K₂Rb₂SeTe (R3m) by r2SCAN+D3(BJ) -> ε_∞ (isotropic average) 3.181, n_∞ (orientational average) 1.784, n_e − n_o 0.000
wurtzite GaP (P6₃mc), [11-20] axis strained uniaxially by +0.8% by MS1 (remark: doubtful: the cell isn't fully relaxed) -> energy relative to the unstrained structure 0.919 meV/atom, uniaxial tensile stress (negative in compression) 1.540 GPa
BaB₂HfO₆ (R-3) by rev-vdW-DF2 -> harmonic average of the effective mass of holes over crystal directions 4.136 m_e
sodium actinium yttrium sulfide (Na₂AcYS₄) (P2/m), under 6 GPa by HSE06 -> lowest ω_opt(Γ) (< 0 if imaginary) 60.74 1/cm